DFT results

| formula | space group | functional | average distance from As to its 9 nearest neighbors [angstrom] |
|---|---|---|---|
| Sr8SbAs3 | Amm2 | r2SCAN | 3.409 |